We ran WC on ordered CsI$_{0.5}$Br$_{1.5}$ [Cm] (remark: doubtful: it includes the strain energy of another functional's geometry) and found that its energy of mixing from CsBr2 and CsI2 in the C2/m structure is -24.32 meV/atom.